DFT results

## (100) surface of polar orthorhombic (Pmn21) HfO2, with water at a chemical potential of -1.5 eV from a free molecule's energy at 0 K, lowest termination found
r2SCAN+rVV10 results
remark: not checked against measurements
surface energy: 2.21 J/m²
water coverage: 0 H2O per nm²

## α-cristobalite SiO2(101) surface with 4.9 single silanol groups per nm², Al atom (in C2H7AlN; bonded to N and C, and to 2 O of the surface) of the adsorbed product of the step O-AlEt2* + NH3 → O-AlEt(NH2)* + C2H6 (earlier: AlEt3 monomer binds at O-H and loses Et as C2H6), adsorption density 0.61 nm⁻²
HSE06 ΔSCF on r2SCAN+rVV10 geometries results
remark: not checked against measurements; the product may have lower forms
Al 2p3/2 core-level shift relative to Al bonded to 3 C in gas-phase AlEt3: 0.43 eV

## a-InGaZnO4 (cooling rate 270 K/ps), Ga atom (bonded to 4 O; 2.75 Å from the defect) at interstitial H (charge -1; as H on metal; nearest metals Zn at 1.7 Å, In at 1.9 Å, Zn at 2.6 Å, Ga at 2.8 Å and Ga at 3.0 Å)
HSE06 on r2SCAN geometries results
remark: such values missed their lab check; a learned potential made the glass; usually not the lowest form at this charge
C_Q(⁷¹Ga): 14.2 MHz

## Zn at the Σ3 (110) twist grain boundary in bcc Mo, one solute atom per 0.84 nm²
r2SCAN results
remark: this method missed its lab check
ΔE_seg for the most stable segregation site, bulk Mo substitutional reference (negative = attractive): -0.15 eV

## 4H-SiC(0001):H (1 H per top Si), band of the Si-H stretch of SiH bonded to three C (4 modes per cell) at the reacting site after the step Si-H* + MoO2Cl2 → Si-MoO2Cl* + HCl, 1.0 nm² supercell
rev-vdW-DF2 results
remark: the product may have lower forms
⟨d⟩ of the stretching bonds: 1.496 Å

## Cl-capped (001) face of silicon with 2×1 periodicity, band of the Ge-Cl stretch of Cl bonded to Ge (one mode per cell) at the reacting site before the step SiCl2(g) + Cl* → SiCl3* (at a surface Ge atom next to Ge), 2.4 nm² supercell
rev-vdW-DF2 results
harmonic frequency: 386 cm⁻¹

## clean α-Al2O3(0001) surface, Cl atom (in CH3Cl2Si; bonded to Si) of reacted SiMeCl3 (split into CH3Cl2Si (on Al and O) and Cl (on Al)), adsorption density 0.73 nm⁻²
PBEsol ΔSCF on r2SCAN+rVV10 geometries results
remark: its lab check passed, but had no case like this; other products may be lower
BE(Cl 2p3/2) relative to E_vac of the surface prior to adsorption (single-line experimental calibration): 204.92 eV

## single Al atom on bicrystalline freestanding monolayer h-BN, 21.8° tilt boundary, 5-7 ring structure with N-N bonds, adsorbed from above, 96-atom sheet supercell
HSE06+rVV10 on r2SCAN+rVV10 geometries results
remark: the cell has a second, opposite boundary
highest occupied molecular orbital (HOMO) energy with respect to the vacuum on the atom's side of the sheet: -3.25 eV
LUMO energy referenced to vacuum at the atom-bearing face: -1.98 eV

## decomposition of surface-bound Ru(cyclo-CH2CHCHCHCHCH)(CO)3 to adsorbed Ru(CO)3 and adsorbed cyclo-CH2CHCHCHCHCH on ruthenium (10-11)
rev-vdW-DF2 results
remark: the barrier may be too low, as DFT didn't follow the whole path
length of the breaking Ru-C bond in the transition state: 2.64 Å
TS imaginary mode frequency with a frozen slab (absolute value): 47 cm⁻¹
Bader charge on the adsorbate in the transition state (net): -0.95 e
zero-point energy contribution to the forward activation barrier: -0.02 eV

## CH2CCH* on the Mo/N-terminated β-Mo2N(001) surface
rev-vdW-DF2 results
smallest bond length between C of the adsorbate and Mo of the surface: 2.10 Å
r_max(C–H), adsorbate-internal bonds: 1.11 Å
C–C bond length in the adsorbate: 1.43 Å

## bare (111) face of copper, reaction HfCp(NMe2)3 → C11H22HfN3* + H* (by C-H scission; HfCp(NMe2)3 = (cyclopentadienyl)tris(dimethylamido)hafnium) at a full inhibitor layer of 1-hexyne (bound by BuCCH → C6H9* + ½ H2; 6.1 per nm²), less one molecule per cell,, at a gas pressure of 10 Pa, in a 1.48 nm² simulation cell
transition-state theory on rev-vdW-DF2//r2SCAN+rVV10 results
remark: not checked against measurements; a surface atom is drawn up, over an unknown barrier; from a constrained structure, not a true saddle; with estimated vibrations
Arrhenius activation energy for reaction from the adsorbed state (250 °C): 3.16 eV
log k (base 10, k in s⁻¹) for the surface reaction from the adsorbed state at 250 °C: -17.7
log10 of the reactive sticking probability at 250 °C: -32.0

## O vacancy near the interface between amorphous HfO2 and monolayer WSe2, HfO2 on top, 2.0 Å into the amorphous HfO2 from interface 1, total charge +2, reaction: H in the O vacancy + H on a nearby anion → the vacancy + H2
HSE06+D3(BJ) results
remark: one path at one site in one model; an end point may not be fully relaxed; the reactants have a lower arrangement; not checked against measurements
barrier for the forward reaction: 1.00 eV
EFS − EIS: 0.74 eV

## wurtzite-structure ZnO with 33.3% of its cation sites occupied by Mg, (0001) growth plane, -1% biaxial strain, disorder represented by a single quasi-random Zn32Mg16O48 supercell
r2SCAN+rVV10 results
remark: not checked against measurements
piezoelectrically stiffened longitudinal sound velocity along the c axis: 7.10 km/s

## a-Ga-Zn-O (cation ratio Ga:Zn = 1:1), Zn atom (neighbours O at 1.95, 2.00, 2.06 and 2.23 Å; nearest metal Zn at 2.73 Å; 1.96 Å from the defect) at an O vacancy (charge +1; the missing O was bonded to 1 Ga and 2 Zn; nearest metals Zn at 1.6 Å, Zn at 2.0 Å, Ga at 2.8 Å, Ga at 3.2 Å and Ga at 3.4 Å)
HSE06 on r2SCAN geometries results
remark: a learned potential made the glass; this form is never the stable one in HSE06
s-projected atomic spin population (PAW sphere): 0.029 electrons
p spin population ρp inside the atom's PAW sphere: 0.033 electrons
d contribution to the atomic spin moment inside the PAW sphere: 0.013 electrons

## gas-phase dissociative ionization e⁻ + Ga(OEt) → Ga + OEt⁺ (rearranged) + 2 e⁻
ωB97M-V//ωB97X-D3(BJ) results
remark: not checked against measurements
thermochemical threshold Eth(0 K): 10.26 eV

## extra aluminum atom in phosphosilicate glass with a 1:8 P-to-Si ratio, mean over the most stable site of each cell
r2SCAN results
remark: not checked against measurements; the glass is a bond-switching model; charge or spin leaves the guest in some cells
E(+1/0) - E_VBM: 3.18 eV